Relaxed structures from a DFT study of Ti on Ga's site at the As core of the 30° Shockley partial in GaAs (F-43m)

They can include metastable forms and reference structures, such as a clean host or a free molecule. Learned potentials proposed many of the starting structures, and made any amorphous part.

The defect in the dipole's cell (As288Ga287Ti, net moment 1 μB), relaxed in r2SCAN:
576
Lattice="21.4436 -19.6645 0.9696 20.3312 19.6645 -0.8532 0 0 16.0337" pbc="T T T"
As 12.503 9.418 -0.365
Ga 28.724 10.224 -0.287
As 17.2 6.133 -0.183
As 24.153 6.121 -0.153
Ga 19.52 6.941 -0.151
Ga 26.459 6.936 -0.206
As 19.491 9.394 -0.165
As 26.428 9.387 -0.21
Ga 14.837 10.221 -0.235
Ga 21.807 10.206 -0.159
As 14.858 12.68 -0.208
Ga 24.115 13.475 -0.15
As 21.916 2.851 -0.071
Ga 17.267 3.682 -0.114
Ga 24.221 3.669 -0.098
As 21.805 12.66 -0.123
Ga 17.19 13.49 -0.133
As 24.134 15.928 -0.074
Ga 22.027 0.398 0.046
As 17.252 15.945 -0.047
Ga 19.582 16.778 -0.02
Ga 15.215 0.414 0.062
Ga 26.861 -2.859 0.235
As 12.969 -0.456 0.159
Ga 12.987 -2.918 0.294
As 31.643 -3.586 0.393
Ga 10.729 -6.302 0.472
Ga 31.623 -6.067 0.492
As 10.756 -3.892 0.481
As 8.393 -7.007 0.596
Ga 6.097 -2.909 0.726
Ga 33.999 -2.807 0.859
As 6.133 -0.439 0.875
Ga 3.897 0.437 0.968
As 41.223 -0.423 1.098
Ga 38.933 0.412 1.159
As 4.203 2.88 1.203
Ga 6.562 3.677 1.239
As 34.161 -0.365 1.277
As 6.641 6.138 1.353
Ga 34.488 3.748 1.504
As 34.526 6.19 1.535
Ga 8.997 6.911 1.527
Ga 11.331 10.252 1.613
As 11.496 2.753 1.749
As 32.189 2.995 1.673
As 13.692 6.125 1.718
Ga 29.909 6.995 1.671
As 29.892 9.435 1.694
As 9.588 -0.614 1.78
Ga 13.785 3.668 1.833
Ga 27.68 3.677 1.849
As 27.623 6.133 1.789
Ga 16.019 6.944 1.805
As 16.003 9.401 1.783
As 22.963 9.388 1.842
Ga 18.329 10.213 1.837
Ga 25.273 10.2 1.804
As 25.264 12.652 1.835
As 18.439 2.857 1.915
As 25.383 2.854 1.909
Ga 20.75 3.671 1.921
As 20.683 6.123 1.861
Ga 22.995 6.935 1.852
As 18.341 12.669 1.873
Ga 20.66 13.486 1.892
As 23.22 -0.421 2.049
As 30.042 -0.409 1.953
Ga 25.52 0.402 2.008
As 20.708 15.942 1.977
Ga 23.024 16.773 1.959
As 16.281 -0.417 2.121
Ga 11.799 0.358 2.131
Ga 18.579 0.408 2.074
As 18.727 -16.789 2.207
Ga 21.037 -15.957 2.174
As 21.105 -13.502 2.248
As 21.043 -3.686 2.192
Ga 16.41 -2.869 2.222
Ga 23.356 -2.871 2.192
Ga 16.497 -12.668 2.311
Ga 23.426 -12.685 2.256
As 16.502 -10.218 2.335
As 23.449 -10.228 2.286
Ga 18.81 -9.405 2.29
Ga 25.775 -9.415 2.326
As 18.789 -6.952 2.275
As 25.767 -6.958 2.303
Ga 21.101 -6.138 2.257
As 14.117 -3.705 2.314
As 28.052 -3.68 2.282
Ga 30.373 -2.822 2.319
Ga 14.156 -6.158 2.355
Ga 28.093 -6.136 2.374
Ga 9.555 -3.005 2.413
Ga 32.169 0.655 2.374
As 30.455 -10.271 2.471
Ga 11.876 -9.44 2.467
As 11.861 -6.997 2.497
As 32.793 -6.936 2.532
Ga 7.236 -6.204 2.617
As 7.252 -3.76 2.673
Ga 35.135 -6.15 2.755
As 35.19 -3.692 2.841
Ga 7.495 0.419 2.751
Ga 37.545 -2.889 2.936
As 2.828 -0.427 2.977
Ga 0.545 0.42 3.036
As 37.788 -0.436 3.145
Ga 35.506 0.367 3.242
As 7.803 2.835 3.243
As 35.614 2.856 3.459
Ga 10.196 3.57 3.629
As 10.171 6.061 3.581
Ga 33.378 6.99 3.56
As 12.497 9.404 3.646
Ga 31.083 3.846 3.688
As 31.05 6.261 3.678
Ga 12.496 6.929 3.695
Ga 28.738 10.222 3.719
As 28.841 2.86 3.84
As 17.195 6.126 3.826
Ga 26.466 6.946 3.799
As 19.493 9.394 3.843
As 26.433 9.398 3.797
Ga 14.828 10.22 3.774
Ga 21.81 10.21 3.85
As 14.847 12.683 3.804
As 14.955 2.85 3.873
As 21.921 2.853 3.935
Ga 17.273 3.673 3.906
Ga 24.223 3.67 3.908
As 24.161 6.124 3.853
Ga 19.516 6.939 3.858
As 21.818 12.667 3.884
Ga 17.179 13.488 3.88
Ga 24.132 13.486 3.857
As 24.182 15.946 3.93
Ga 22.063 0.402 4.044
Ga 28.913 0.379 3.978
As 17.233 15.944 3.973
Ga 19.56 16.774 3.994
As 19.769 -0.418 4.068
As 26.627 -0.423 4.056
Ga 15.07 0.403 4.103
As 22.178 -16.783 4.172
Ga 17.575 -15.963 4.229
Ga 24.505 -15.952 4.184
As 17.578 -3.69 4.223
As 24.531 -3.693 4.219
Ga 19.88 -2.869 4.188
As 12.755 -0.462 4.24
As 17.638 -13.504 4.298
As 24.586 -13.498 4.262
Ga 19.948 -12.683 4.261
Ga 26.922 -12.688 4.318
As 19.964 -10.226 4.291
As 26.952 -10.227 4.343
Ga 22.281 -9.411 4.286
As 15.327 -6.963 4.345
As 22.265 -6.956 4.27
Ga 17.631 -6.142 4.282
Ga 24.586 -6.146 4.292
Ga 12.948 -2.903 4.319
Ga 26.848 -2.867 4.251
As 13.049 -10.239 4.438
Ga 15.349 -9.411 4.352
Ga 29.288 -9.416 4.45
As 29.3 -6.94 4.401
As 31.659 -3.585 4.397
Ga 10.671 -6.142 4.49
Ga 31.629 -6.067 4.497
As 10.638 -3.663 4.505
As 8.385 -6.995 4.606
Ga 6.17 -2.902 4.723
As 6.416 -0.437 4.819
Ga 34.039 -2.845 4.852
Ga 4.089 0.416 4.937
Ga 32.255 0.65 4.859
As 41.149 -0.425 5.128
Ga 38.862 0.415 5.201
As 4.25 2.873 5.196
Ga 6.6 3.679 5.246
As 34.378 -0.432 5.273
As 6.648 6.139 5.356
Ga 34.508 3.754 5.483
As 34.534 6.194 5.543
Ga 8.99 6.927 5.541
As 32.226 2.975 5.636
Ga 11.329 10.256 5.62
As 11.392 2.78 5.739
As 13.68 6.113 5.733
Ga 29.904 7.004 5.709
As 29.89 9.44 5.714
Ga 13.729 3.651 5.827
Ga 27.672 3.682 5.827
As 27.618 6.137 5.798
Ga 16.012 6.936 5.813
As 15.999 9.395 5.789
As 22.962 9.386 5.85
Ga 18.326 10.208 5.844
Ga 25.271 10.196 5.813
As 25.258 12.646 5.849
As 30.243 -0.352 5.947
As 18.45 2.856 5.926
As 25.377 2.854 5.919
Ga 20.758 3.671 5.931
As 20.685 6.123 5.868
Ga 22.997 6.934 5.857
As 18.343 12.664 5.877
Ga 20.663 13.486 5.895
Ga 18.601 0.406 6.049
Ga 25.483 0.401 6.047
As 20.717 15.942 5.973
Ga 23.032 16.78 5.95
As 16.311 -0.424 6.076
As 23.193 -0.424 6.077
As 18.712 -16.786 6.219
Ga 21.027 -15.955 6.185
As 21.04 -3.687 6.207
Ga 16.415 -2.876 6.219
Ga 23.351 -2.874 6.204
As 21.101 -13.499 6.257
Ga 16.502 -12.664 6.317
Ga 23.422 -12.676 6.264
As 16.502 -10.215 6.349
As 23.45 -10.221 6.293
Ga 18.811 -9.403 6.302
Ga 25.778 -9.408 6.336
As 18.787 -6.951 6.29
As 25.776 -6.949 6.31
Ga 21.099 -6.139 6.269
As 14.125 -3.717 6.303
As 28.076 -3.662 6.285
Ga 30.401 -2.785 6.316
Ga 11.631 0.38 6.295
Ga 11.877 -9.444 6.442
As 11.865 -7.003 6.44
Ga 14.163 -6.167 6.355
Ga 28.105 -6.124 6.377
As 30.453 -10.261 6.481
As 32.79 -6.933 6.543
Ga 7.229 -6.214 6.635
Ga 9.525 -3.009 6.63
As 7.226 -3.773 6.716
Ga 35.13 -6.147 6.775
As 35.174 -3.688 6.877
As 2.869 -0.417 6.912
Ga 7.351 0.437 6.948
Ga 37.524 -2.878 6.956
Ga 0.579 0.421 6.989
As 37.703 -0.418 7.2
As 9.516 -0.615 7.263
Ga 35.408 0.444 7.332
As 7.756 2.857 7.28
As 35.596 2.902 7.478
Ga 10.145 3.608 7.639
As 10.154 6.086 7.595
Ga 33.371 6.995 7.567
Ga 31.085 3.728 7.674
As 31.07 6.181 7.677
Ga 12.489 6.936 7.705
As 12.495 9.409 7.653
Ga 28.724 10.223 7.73
As 28.814 2.884 7.838
As 17.199 6.134 7.833
Ga 26.46 6.935 7.811
As 26.428 9.387 7.807
Ga 14.83 10.216 7.781
As 14.856 12.676 7.809
Ga 29 0.44 7.911
As 14.952 2.853 7.863
As 21.919 2.85 7.948
Ga 17.265 3.683 7.904
Ga 24.223 3.669 7.919
As 24.154 6.121 7.864
Ga 19.52 6.942 7.865
As 19.491 9.395 7.852
Ga 21.807 10.207 7.858
As 21.806 12.661 7.894
Ga 17.188 13.488 7.883
Ga 24.116 13.476 7.866
As 24.137 15.931 7.94
As 26.701 -0.411 8.032
As 17.25 15.943 7.969
Ga 19.581 16.777 7.995
As 19.727 -0.417 8.09
Ga 15.216 0.414 8.082
Ga 22.029 0.398 8.065
As 22.19 -16.783 8.167
Ga 17.573 -15.957 8.244
Ga 24.519 -15.954 8.174
As 17.562 -3.685 8.237
As 24.542 -3.685 8.225
Ga 19.867 -2.868 8.199
Ga 26.861 -2.859 8.25
As 12.971 -0.455 8.184
As 17.637 -13.5 8.308
As 24.587 -13.499 8.261
Ga 19.948 -12.68 8.271
Ga 26.921 -12.694 8.324
As 19.968 -10.225 8.299
Ga 22.284 -9.408 8.295
As 22.272 -6.953 8.277
Ga 17.619 -6.139 8.294
Ga 24.593 -6.14 8.298
Ga 12.988 -2.916 8.318
As 13.028 -10.219 8.448
As 26.951 -10.23 8.35
Ga 15.337 -9.41 8.364
As 15.312 -6.958 8.362
As 29.294 -6.935 8.412
As 31.643 -3.585 8.409
Ga 29.283 -9.409 8.456
Ga 10.731 -6.305 8.49
Ga 31.623 -6.066 8.507
As 10.757 -3.895 8.5
As 8.393 -7.008 8.613
Ga 6.1 -2.901 8.737
Ga 33.999 -2.807 8.876
As 6.138 -0.426 8.875
Ga 3.899 0.443 8.98
As 41.22 -0.424 9.112
Ga 38.931 0.412 9.174
As 4.213 2.886 9.213
As 34.161 -0.365 9.294
Ga 6.575 3.689 9.275
As 6.634 6.147 9.377
Ga 34.487 3.748 9.521
As 34.526 6.19 9.552
Ga 8.978 6.939 9.558
Ga 11.328 10.257 9.629
As 11.423 2.816 9.704
As 32.189 2.995 9.691
As 13.691 6.134 9.735
Ga 29.91 6.996 9.688
As 29.892 9.436 9.711
As 9.58 -0.62 9.789
Ga 13.742 3.68 9.821
As 27.624 6.134 9.806
Ga 16.02 6.947 9.821
As 16.003 9.403 9.8
Ga 25.273 10.201 9.82
As 18.439 2.858 9.93
As 25.385 2.854 9.927
Ga 20.751 3.671 9.938
Ga 27.682 3.677 9.866
As 20.684 6.123 9.878
Ga 22.996 6.936 9.868
As 22.963 9.388 9.858
Ga 18.328 10.214 9.854
As 18.34 12.669 9.89
As 25.264 12.652 9.851
Ga 20.66 13.486 9.909
As 30.042 -0.408 9.97
Ga 25.522 0.401 10.025
As 20.708 15.942 9.992
Ga 23.023 16.772 9.972
As 16.276 -0.412 10.144
As 23.222 -0.421 10.067
Ga 11.759 0.406 10.112
Ga 18.576 0.409 10.093
As 18.723 -16.789 10.22
Ga 21.032 -15.956 10.184
As 21.045 -3.686 10.21
Ga 16.409 -2.865 10.242
Ga 23.357 -2.872 10.209
As 21.104 -13.501 10.263
Ga 16.498 -12.669 10.328
Ga 23.423 -12.682 10.27
As 23.448 -10.226 10.301
Ga 18.811 -9.405 10.307
Ga 25.773 -9.413 10.342
As 18.79 -6.953 10.293
As 25.767 -6.957 10.319
Ga 21.102 -6.139 10.274
As 14.113 -3.693 10.341
As 28.052 -3.678 10.298
Ga 30.373 -2.821 10.335
As 16.503 -10.219 10.353
Ga 14.154 -6.15 10.378
Ga 28.092 -6.132 10.388
Ga 9.556 -3.008 10.431
Ga 32.169 0.655 10.393
As 30.448 -10.251 10.49
Ga 11.877 -9.439 10.485
As 11.861 -6.995 10.517
As 32.793 -6.932 10.548
Ga 7.235 -6.203 10.631
As 7.251 -3.759 10.685
Ga 35.136 -6.148 10.771
Ga 7.488 0.417 10.762
As 35.19 -3.691 10.858
Ga 37.546 -2.889 10.952
As 2.825 -0.427 10.986
Ga 0.542 0.42 11.048
As 37.789 -0.436 11.161
Ga 35.506 0.367 11.259
As 7.787 2.831 11.27
As 35.615 2.856 11.475
Ga 10.162 3.606 11.62
As 10.161 6.088 11.593
Ga 33.379 6.99 11.577
Ga 31.084 3.847 11.706
As 31.051 6.262 11.696
Ga 12.494 6.937 11.711
As 12.496 9.411 11.661
Ga 28.738 10.225 11.736
As 17.196 6.128 11.841
Ga 26.467 6.947 11.816
As 26.434 9.399 11.814
Ga 14.829 10.223 11.791
As 14.848 12.685 11.821
As 14.935 2.861 11.866
As 28.842 2.86 11.858
Ga 17.261 3.675 11.914
Ga 24.223 3.67 11.925
As 24.162 6.124 11.87
Ga 19.517 6.94 11.874
As 19.493 9.394 11.859
Ga 21.81 10.209 11.866
As 21.817 12.665 11.9
Ga 17.18 13.49 11.897
Ga 24.13 13.484 11.873
As 24.176 15.942 11.945
Ga 28.914 0.379 11.996
As 21.921 2.853 11.952
As 17.233 15.945 11.989
Ga 19.561 16.775 12.01
As 19.768 -0.418 12.085
As 26.629 -0.423 12.074
Ga 15.053 0.418 12.118
Ga 22.063 0.402 12.061
As 22.168 -16.783 12.181
Ga 17.576 -15.963 12.245
Ga 24.49 -15.949 12.183
As 17.579 -3.689 12.24
As 24.532 -3.693 12.236
Ga 19.88 -2.869 12.205
As 12.718 -0.406 12.247
As 17.639 -13.505 12.314
As 24.579 -13.495 12.277
Ga 19.948 -12.683 12.278
Ga 26.913 -12.683 12.34
As 19.965 -10.227 12.308
Ga 22.282 -9.411 12.304
As 22.266 -6.957 12.287
Ga 17.632 -6.141 12.299
Ga 24.587 -6.145 12.309
Ga 12.933 -2.864 12.335
Ga 26.85 -2.867 12.268
As 26.949 -10.221 12.361
Ga 15.349 -9.411 12.369
As 15.328 -6.962 12.361
As 29.297 -6.927 12.419
As 31.66 -3.582 12.414
As 13.05 -10.239 12.456
Ga 29.281 -9.398 12.464
Ga 10.671 -6.137 12.508
Ga 31.629 -6.064 12.513
As 10.634 -3.655 12.525
As 8.385 -6.991 12.622
Ga 6.163 -2.911 12.735
As 6.401 -0.451 12.823
Ga 34.04 -2.844 12.869
Ga 4.079 0.412 12.947
Ga 32.256 0.65 12.876
As 41.151 -0.425 13.144
Ga 38.863 0.415 13.218
As 4.21 2.871 13.197
Ga 6.54 3.676 13.242
As 34.379 -0.431 13.29
As 6.645 6.137 13.37
Ga 34.51 3.753 13.5
As 34.535 6.194 13.56
Ga 8.985 6.949 13.555
Ga 11.329 10.259 13.636
As 11.381 2.862 13.742
As 32.228 2.975 13.654
As 13.688 6.127 13.746
Ga 29.904 7.005 13.726
As 29.89 9.442 13.731
Ga 13.742 3.666 13.836
Ga 27.672 3.682 13.844
As 27.618 6.138 13.814
Ga 16.02 6.943 13.829
As 16.003 9.4 13.805
Ga 25.272 10.198 13.83
As 18.443 2.858 13.936
As 25.377 2.854 13.936
Ga 20.754 3.671 13.945
As 20.685 6.123 13.885
Ga 22.997 6.935 13.874
As 22.963 9.387 13.866
Ga 18.33 10.211 13.86
As 25.259 12.648 13.866
As 18.345 12.666 13.894
Ga 20.664 13.486 13.912
As 30.244 -0.352 13.964
As 20.716 15.942 13.99
Ga 23.032 16.778 13.968
As 16.302 -0.419 14.085
As 23.194 -0.424 14.093
Ga 18.595 0.409 14.062
Ga 25.484 0.401 14.064
As 18.712 -16.787 14.236
Ga 21.027 -15.955 14.201
As 21.041 -3.687 14.224
Ga 16.411 -2.871 14.232
Ga 23.352 -2.874 14.221
As 21.1 -13.5 14.275
Ga 16.504 -12.666 14.334
Ga 23.419 -12.677 14.283
As 23.45 -10.221 14.311
Ga 18.812 -9.404 14.318
As 18.788 -6.952 14.306
As 25.776 -6.948 14.329
Ga 21.1 -6.14 14.286
As 14.119 -3.706 14.308
As 28.076 -3.66 14.304
Ga 30.402 -2.784 14.334
Ga 11.613 0.434 14.331
As 16.504 -10.216 14.365
Ga 25.777 -9.406 14.355
Ga 14.16 -6.16 14.366
Ga 28.104 -6.121 14.398
As 30.447 -10.245 14.492
Ga 11.876 -9.442 14.459
As 11.864 -7.001 14.456
As 32.79 -6.93 14.56
Ga 7.23 -6.208 14.652
As 7.226 -3.767 14.734
Ga 9.525 -2.991 14.65
Ga 35.131 -6.145 14.791
As 35.175 -3.687 14.894
As 2.869 -0.419 14.93
Ga 37.526 -2.877 14.974
Ga 0.579 0.42 15.007
Ga 7.303 0.417 14.957
As 37.705 -0.418 15.218
As 7.686 2.826 15.248
As 9.501 -0.593 15.287
Ga 35.41 0.444 15.35
As 35.598 2.902 15.496
As 10.177 6.072 15.568
Ga 33.372 6.995 15.583
Ga 31.086 3.728 15.691
As 31.07 6.181 15.693
Ga 12.498 6.949 15.717
Ti 10.099 3.537 15.755
Ga 29 0.44 15.928
As 14.955 2.854 15.879
As 28.814 2.884 15.855
As 26.7 -0.411 16.049
As 19.725 -0.416 16.102
As 22.186 -16.784 16.186
Ga 24.513 -15.956 16.194
As 17.561 -3.685 16.249
As 24.541 -3.685 16.242
Ga 19.866 -2.867 16.214
Ga 17.576 -15.958 16.262
As 17.638 -13.501 16.326
As 24.586 -13.501 16.279
Ga 19.948 -12.682 16.29
Ga 26.922 -12.697 16.339
As 19.969 -10.226 16.317
Ga 22.285 -9.409 16.314
As 22.272 -6.954 16.295
Ga 17.619 -6.139 16.308
Ga 24.592 -6.14 16.317
As 26.951 -10.232 16.368
Ga 15.337 -9.41 16.378
As 15.312 -6.958 16.371
As 29.295 -6.938 16.432
As 13.028 -10.22 16.464
Ga 29.284 -9.412 16.476
